Calculated properties

With r2SCAN+rVV10, we obtain for the reaction Hf(OtBu)4 → C16H35HfO4* + H* (by C-H scission; Hf(OtBu)4 = tetrakis(tert-butoxo)hafnium) at a full inhibitor layer of butanal (bound by butanal → C4H7O* + ½ H2; 4.0 per nm²) on clean (110) facet of W (1.48 nm² supercell) a Bader charge of the reacting W atom at the transition state of 0.32 e, a Bader charge of the reacting C atom at the transition state of -0.31 e and a Bader charge of the reacting H atom at the transition state of -0.22 e.